Computed values

rock-salt TlI / r2SCAN meta-GGA / formation enthalpy -0.76 eV/atom; vs expt.: TlI (Cmcm): formation enthalpy = -29.7 kcal/mol, or -0.644 eV/atom (298 K)
CaEuS₂ in No. 166 / r²SCAN+rVV10 / theoretical energy band gap 0.00 eV
FeTi₂O₆ in No. 70 / r²SCAN+U / theoretical energy band gap 0.88 eV
KAgFe4O8 in R3m / r²SCAN+U / formation enthalpy -1.34 eV/atom
RaLaCuSe₃ in No. 63 / r2SCAN meta-GGA / formation enthalpy -1.84 eV/atom
Tl₄HfS₄ in No. 82 / GGA-PBE / magnetization M 0.00 μB per atom
Mn₄Si in No. 63 / r2SCAN meta-GGA / formation enthalpy -0.19 eV/atom
VFeNi₆ in No. 225 / r²SCAN+rVV10 / formation enthalpy -0.12 eV/atom
Sr2BiH in P4/mmm / r²SCAN+rVV10 / magnetization M 0.00 μB per atom
CNCl in Pmmn / r²SCAN+D4 / density ρ 1.72 g/cc / energy relative to the most stable decomposition products 455 meV/atom
MgMo₂O₇ in No. 84 / r2SCAN meta-GGA / magnetization M 0.00 μB per atom
Ba2TaMoO6 in P-6m2 / r2SCAN meta-GGA / maximum atomic magnetic moment μ_max 1.23 μB / magnetisation μ_0M 0.00 T / energy by which FM order is favored over the best competing order -77 meV per magnetic atom
spinel Co₂SiO₄ / a test of r²SCAN+U+rVV10's magnetic order (no splitting calculated) / mean altermagnetic spin-splitting energy calculated with the HSE06 hybrid functional 0.000 eV
Au₂InSn₂ in No. 186 / r2SCAN meta-GGA / density ρ 10.38 g/cc / energy relative to the most stable decomposition products 7 meV/atom / atomization energy per atom 3.32 eV/atom / total DOS at the Fermi energy 0.37 per eV per atom
CsTl₄Cl₅ in No. 123 / r²SCAN+rVV10 / magnetization M 0.00 μB per atom
Li₃Sc(BO₃)₂ in No. 14 / diffusion Monte Carlo on cohesion (with LDA's fixed nodes) / DMC cohesive energy 5.97 eV/atom
h-MnInO₃ in No. 185 / r2SCAN meta-GGA / theoretical energy band gap 0.80 eV
Tl₂NiPdF₆ in No. 123 / r²SCAN+U / formation enthalpy -1.93 eV/atom
SrFe₂O₄ in No. 82 / r²SCAN+U / maximum atomic magnetic moment μ_max 3.71 μB / magnetisation μ_0M 0.00 T / energy by which FM order is favored over the best competing order -286 meV per magnetic atom
KZr₂As₂ in No. 139 / r2SCAN meta-GGA / volume 29.1 Å^3/atom
LaCoPd₄ in No. 123 / GGA-PBE / maximum atomic magnetic moment μ_max 2.19 μB / magnetisation μ_0M 0.00 T / absolute DOS spin polarization at E_F 0.0 % / energy by which FM order is favored over the best competing order -1 meV per magnetic atom
Cs₂Hg₅Br₂Cl₁₀ in No. 12 / r²SCAN+rVV10 / magnetization M 0.00 μB per atom
TaVN in No. 156 / r2SCAN meta-GGA / bulk modulus 267 GPa
rhombohedral La₂Co₇ / GGA-PBE / volume 15.2 Å^3/atom
Li₂YAlO₄ in No. 121 / r2SCAN meta-GGA / density ρ 3.94 g/cc / energy relative to the most stable decomposition products 62 meV/atom / atomization energy per atom 5.79 eV/atom
LiSb₃O₈ in No. 3 / DFT-LDA / theoretical energy band gap 1.62 eV
MgNiRh2B in P4/mbm, double counting: fixed, kelvin: 300 / PBEsol+DMFT at 300 K with a fixed double counting, paramagnetic / charge gap of the paramagnetic DMFT solution 0.0 eV / mass enhancement m*/m from DFT+DMFT 2.4 / Sommerfeld parameter γ per f.u. in dynamical mean-field theory (DMFT) 20.9 mJ/(mol K²) / largest long-lived local moment along one axis in paramagnetic DMFT 0.5 μB / highest DMFT-calculated instantaneous local moment along the quantization axis 1.17 μB
BaMgTl in P63/mmc / r2SCAN meta-GGA / elastic shear modulus 18 GPa / Young's modulus E 43 GPa
Ba₃Si₂B₆O₁₆ in No. 2, start: r²SCAN / GW (G0W0@r²SCAN) / theoretical energy band gap 8.67 eV
Co₂Be₃Si in No. 139 / r2SCAN meta-GGA / bulk modulus 192 GPa
Sc₅Rh₃S₁₂ in No. 148 / r2SCAN meta-GGA / volume 20.2 Å^3/atom
Tl₃GeTe₃ in No. 148 / r2SCAN meta-GGA / density ρ 7.19 g/cc / energy relative to the most stable decomposition products -24 meV/atom / atomization energy per atom 2.73 eV/atom; vs expt.: Tl3GeTe3 (triclinic, P-1): density = 7.68 g/cm³ (calculated from X-ray cell)